First-principles data

r2SCAN gives MgHfO3 [Cmcm] (remark: has imaginary modes; without LO-TO splitting) a highest zone-center phonon of 815 cm-1.